Calculated properties

Ba2La2Bi2P in I4/mmm; r2SCAN+rVV10; ⟨q_Bader⟩(Ba) 1.28 e; ⟨q_Bader⟩(La) 1.46 e; ⟨q_Bader⟩(Bi) -1.82 e; ⟨q_Bader⟩(P) -1.84 e
Y2GeBr2 in P-3m1; r2SCAN+rVV10; ⟨q_Bader⟩(Y) 1.82 e; ⟨q_Bader⟩(Ge) -2.11 e; ⟨q_Bader⟩(Br) -0.77 e
ScMgRu in Cmcm; DFT-r2SCAN; ⟨q_Bader⟩(Sc) 1.45 e; ⟨q_Bader⟩(Mg) 1.35 e; ⟨q_Bader⟩(Ru) -2.80 e
orthorhombic ErP5O14; DFT-r2SCAN; ⟨q_Bader⟩(Er) 2.42 e; ⟨q_Bader⟩(P) 3.88 e; ⟨q_Bader⟩(O) -1.56 e